Compound & Symmetry & Case & Functional & Remark & Surface energy σ [J/m2] & experimental value \\
\hline
RhPd2 & P-3m1, trigonal & (0001) surface, 13.5-Å-thick slab & GGA-PBEsol & - & 1.7 & - \\
beta-Si3N4 & P63/m & (0001) surface, 4.4 Å film & BLYP & doubtful: it includes the strain energy of another functional's geometry & 2.7 & Si3N4 (phase not stated): mean surface energy 1.8 J/m² (clean powder) \\
fcc titanium & - & (001) surface, 8.2-Å-thick slab & r²SCAN & - & 1.7 & Ti (P63/mmc): mean surface energy 1.7 J/m² \\
monoclinic lanthanum orthotantalate & - & (001) surface, 3.8-Å-thick slab & GGA-PBE & doubtful: it includes the strain energy of another functional's geometry & 0.7 & - \\
rutile germanium(IV) oxide & - & (001) surface, 8.7-Å-thick slab & r2SCAN+rVV10 & doubtful: it includes the strain energy of another functional's geometry & 2.6 & - \\
AgCuAl2O4 & P-6m2, hexagonal & (11-20) surface, 4.4-Å-thick slab & vdW-DF-cx & - & 1.9 & - \\
Pd2GeSi & Pmn2_1, orthorhombic & (100) surface, 6.9-Å-thick slab & GGA-PBEsol & doubtful: it includes the strain energy of another functional's geometry & 1.5 & - \\
tritantalum pentanitride & Cmcm, orthorhombic & (001) surface, 5.2-Å-thick slab & GGA-PBE & - & 1.8 & - \\
ScInN2 & P4/mmm & (110) surface, 11.4 Å film & r²SCAN & - & 1.1 & - \\
CdHg2Zn2Te5 & Imm2, orthorhombic & (010) surface, 8.9-Å-thick slab & PET-OMat-S (machine-learned potential) & - & 0.2 & - \\
alpha-cristobalite-like carbon dioxide & - & (100) surface, 9.9-Å-thick slab & r²SCAN & - & 0.1 & - \\
WMo3N2 & Imm2 & (010) surface, 6.4 Å film & PET-MAD-S 1.6 (machine-learned potential) & - & 2.3 & - \\
NbTaMo2 & Fm-3m, cubic & (110) surface, 4.5-Å-thick slab & GGA-PBE & - & 2.7 & - \\
PdAg3 & I4/mmm & (100) surface, 4.1 Å film & revPBE & doubtful: it includes the strain energy of another functional's geometry & 0.8 & - \\
HfTiSi4 & Amm2, orthorhombic & (010) surface, 5.4-Å-thick slab & GGA-PBEsol & - & 2.3 & - \\
L10 iron palladium & P4/mmm, tetragonal & (110) surface, 5.7-Å-thick slab & GGA-PBEsol & - & 2.2 & - \\
In5P2As2Sb & Imm2 & (100) surface, 4.4 Å film & PBE+D3(BJ) & - & 0.6 & - \\
NaSrP & P-62m & (10-10) surface, 20.0 Å film & SevenNet-0 (machine-learned potential) & - & 0.5 & - \\
cadmium indium selenide & I-42m, tetragonal & (101) surface, 5.3-Å-thick slab & GGA-PBE & - & 0.4 & - \\
AuCu3Sn4 & P-3m1, trigonal & (10-10) surface, 10.8-Å-thick slab & GGA-PBEsol & - & 0.9 & - \\
In3Ga2As5 & Imm2, orthorhombic & (100) surface, 6.3-Å-thick slab & GGA-PBEsol & - & 0.6 & - \\
TiMg & Pm-3m, cubic & (110) surface, 7.1-Å-thick slab & PET-OMat-S (machine-learned potential) & - & 1.3 & - \\
Fe2PtPd & Pmmm & (110) surface, 4.3 Å film & WC & doubtful: it includes the strain energy of another functional's geometry & 2.2 & - \\
sellaite (magnesium difluoride) & - & (001) surface, 7.6-Å-thick slab & GGA-PBEsol & - & 1.1 & - \\
fluorite-type gold dialuminide & - & (111) surface, 10.4-Å-thick slab & MS2 & doubtful: it includes the strain energy of another functional's geometry & 1.3 & - \\
Ti2Mo2CN & I-4m2 & (100) surface, 6.4 Å film & r²SCAN & - & 2.1 & - \\
Si2N2O & Cmc21 & (010) surface, 11.1 Å film & GGA-PBEsol & doubtful: it includes the strain energy of another functional's geometry & 2.2 & - \\
rh-diindium trioxide & - & (0001) surface, 7.2-Å-thick slab & GGA-PBE & doubtful: it includes the strain energy of another functional's geometry & 1.0 & - \\
FeB-type titanium monosilicide & - & (010) surface, 3.6-Å-thick slab & r²SCAN & - & 2.0 & - \\
rock-salt stannous selenide & Fm-3m, cubic & (110) surface, 19.2-Å-thick slab & GGA-PBEsol & - & 0.4 & - \\
tetragonal tungsten silicide & - & (001) surface, 3.9-Å-thick slab & MACE-MPA-0 (machine-learned potential) & - & 2.2 & - \\
NbNO & I41md & (110) surface, 7.0 Å film & GGA-PBEsol & doubtful: it includes the strain energy of another functional's geometry & 1.5 & - \\